The etch step (*Si)2(*SiF)Si• + C2F6(g) → (*Si)2(*SiF)SiF + CF3(CF2)(g) (the dangling bond taking F from C2F6) on Si(100)-(2×1), with one F on each dimer atom (1.18 nm² cell) was studied in transition-state theory on HSE06-D3(BJ)//r²SCAN+rVV10 with a ωB97M-V cluster correction (remark: r2SCAN+rVV10 missed its lab check on barriers; semilocal DFT tends to lower or remove radicals' barriers), where its log10 of the reaction rate per free site (s⁻¹) from the gas at 1 Torr and 25 °C equals -18.4, its log10 of the reaction rate per free site (s⁻¹) from the gas at 1 Torr and 250 °C equals -9.6, its log10 of the reaction rate per free site (s⁻¹) from the gas at 1 Torr and 600 °C equals -4.6, its base-10 logarithm of the forward rate constant in s⁻¹ at 25 °C, with the adsorbed state as the initial state equals -9.9 and its base-10 logarithm of the forward rate constant in s⁻¹ at 250 °C, with the adsorbed state as the initial state equals 0.0.

Within CCSD(T)//ωB97X-D3(BJ), the gas-phase dissociative electron attachment e⁻ + NbO(NH2)3 → NbO(NH2)2 + NH2⁻ (remark: not checked against measurements; some of this molecule's thresholds have a large triples correction; a structure keeps a stray imaginary mode) is found to have a thermodynamic energy threshold E_thr at 0 K of 3.30 eV.